Computed values

Crystal & Symmetry & Case & Functional & Remark & Electron affinity [eV] & lab value \\
\hline
Cd2AsCl & R3m & (11-20) surface, 4.4 Å film & r2SCAN & - & 3.5 & - \\
ThNa$_2$F$_6$(10$\bar{1}$0) surface & P$\bar{6}$2m & 20.7 Å thick film & r2SCAN & - & 1.1 & - \\
HfMoO5 & Pmn21 & (100) surface, 7.7 Å film & PBE0@PBE & - & 4.1 & - \\
CsNiCl3-type caesium cadmium bromide & - & (10$\bar{1}$0) face, slab thickness = 13.7 Å & PBE & - & 2.8 & - \\
SnGeSb$_{4}$Te$_{8}$ & No. 8 & two-dimensional (2D) nanosheet, 1-layer-thick film & PBE+D3(BJ) & doubtful & 4.7 & - \\
romarchite (stannous oxide) & - & two-dimensional (2D) nanosheet, 2-layer slab & LDA & - & 3.7 & SnO (P4/nmm): electron affinity 3.8 eV (printed film about 4 nm thick, UPS) \\
HgZnSeTe & R3m & (11-20) surface, 8.8 Å film & PBE+D4 & - & 4.0 & - \\
hexagonal lanthanum oxysulfide & - & (10$\bar{1}$1) face, slab thickness = 6.2 Å & LDA & - & 2.0 & - \\